Calculations on an O atom (bonded to 1 In, 2 Ga and 1 Zn at 1.84 to 2.27 Å) in low-density a-InGaZnO4 (ρ = 5.53 g/cm³) (defect-free quenched configuration #1) with LAK on r²SCAN geometries (remark: such values missed their lab check; a learned potential made the glass) yield a ¹⁷O NMR quadrupolar coupling parameter C_Q of -2.82 MHz.